First-principles data

Formula & Symmetry & Case & Theory & Remark & Result \\
\hline
MoCrN$_2$ & P-3m1 & - & LDA & doubtful & density of states within about 0.2 eV of the Fermi level 0.687 states/eV per atom; mean Fermi velocity 4.344 10⁵ m/s \\
SnIn & P6$_3$/mmc & - & PBEsol & - & density of states within about 0.2 eV of the Fermi level 0.525 states/eV per atom \\
Al$_6$AgAuLa$_2$ & P4mm & -2% strain applied along the [010] axis & PBE & - & density of states within about 0.2 eV of the Fermi level 0.256 states/eV per atom \\
TiZr$_3$N$_4$ & R-3m & - & PBEsol & - & density of states within about 0.2 eV of the Fermi level 0.328 states/eV per atom \\
AlVC2 & P3m1 & +2% biaxial strain in the (0001) plane, other dimensions held & PBEsol & - & density of states within about 0.2 eV of the Fermi level 0.287 states/eV per atom; mean in-plane stress, positive in tension 9.437 GPa \\
TaAg3 & Pm-3m & -1.5% uniaxial strain along [111] & rev-vdW-DF2 & - & density of states within about 0.2 eV of the Fermi level 1.888 states/eV per atom \\
Nb$_3$ZrC$_2$N$_2$ & Pm & - & PBE & - & density of states within about 0.2 eV of the Fermi level 0.567 states/eV per atom \\
AlB2-type HfB$_2$ & - & +1.6% strain applied along the [0001] axis & LDA (VWN) & - & density of states within about 0.2 eV of the Fermi level 0.101 states/eV per atom \\
VN & P6$_3$/mmc & - & PBE & - & density of states within about 0.2 eV of the Fermi level 0.402 states/eV per atom; mean Fermi velocity 2.611 10⁵ m/s; energy relative to the rocksalt structure -86.14 meV/atom \\
WVN$_2$ & Pmn2$_1$ & ε$_{biax}$ = +4.5% in the (001) plane, all other strains zero & rev-vdW-DF2 & - & density of states within about 0.2 eV of the Fermi level 0.756 states/eV per atom \\
hcp Re & P63/mmc & at 5 GPa & LDA & - & density of states within about 0.2 eV of the Fermi level 0.823 states/eV per atom; mean Fermi velocity 5.847 10⁵ m/s \\
CuY & Pm-3m & at the lattice parameters of YZn & optB86b-vdW & - & density of states within about 0.2 eV of the Fermi level 0.625 states/eV per atom; mean Fermi velocity 5.517 10⁵ m/s \\
VSClBr & Imm2 & - & PBE+D3(BJ) & - & density of states within about 0.2 eV of the Fermi level 0.595 states/eV per atom; mean Fermi velocity 1.292 10⁵ m/s; spin polarisation near the Fermi level 98.51 %; largest spin moment on one atom 1.276 μB \\
TaErO$_2$S$_2$ & R-3m & - & PBEsol & doubtful & density of states within about 0.2 eV of the Fermi level 0.849 states/eV per atom \\
Rh$_2$Co & Fm-3m & - & r2SCAN & - & density of states within about 0.2 eV of the Fermi level 0.990 states/eV per atom; mean Fermi velocity 3.728 10⁵ m/s; spin polarisation near the Fermi level -20.90 %; largest spin moment on one atom 2.263 μB \\
VMoN2 & P4/mmm & - & RPBE & - & density of states within about 0.2 eV of the Fermi level 0.764 states/eV per atom; mean Fermi velocity 3.786 10⁵ m/s; spin polarisation near the Fermi level 14.01 %; largest spin moment on one atom 1.134 μB \\